First-principles data

Q: What does GGA-PBE give for a Cs₂CdF₄(001) slab [I4/mmm] (14.9-Å-thick slab)?
A: The calculated smallest direct gap is 4.570 eV.

Q: What does LDA give for a 2D sheet of ZrTe₂ [P3̄m1] (N = 5 layers)?
A: The E_vac − EF is 5.12 eV.

Q: What does PBE+D3(BJ) give for C_N in willemite-II Si₃N₄ (1/16 substitution) (remark: doubtful: it includes the strain energy of another functional's geometry)?
A: The energy of substitution is 3.39 eV.

Q: What does GGA-PBEsol give for neutral V_B in MnB₂ [P6/mmm] (24-atom cell, B-rich growth conditions)?
A: The ΔEf is 0.62 eV.

Task: estimate the LDA result for ordered AlTe₀.₅Se₀.₅ [P6̄m2].
Answer: directional harmonic mean hole mass ⟨1/mh*⟩⁻¹ 0.295 m_0

Q: What does PBE+rVV10L give for a 2D sheet of SnBiSbTe₄ [R3m] (layer count 1) (remark: doubtful)?
A: The electron affinity (EA) is 4.32 eV.

Task: estimate the HSE06@PBE result for an orthorhombic BaCl₂(010) slab [Pnma] (4.7-Å-thick slab).
Answer: electron affinity (EA) 1.78 eV

Q: What does GGA-PBE give for O substituting for N (next to 3 Al and 1 In) in ScInAl2N4 [Pm] (1 in 16)?
A: The lattice constant a is 5.511 angstrom, the lattice parameter b is 3.313 angstrom, the lattice parameter c is 5.687 angstrom, the ⟨d⟩ from the doped site to its 4 NNs is 2.124 angstrom and the lattice volume change on a per-atom basis is 0.712 %.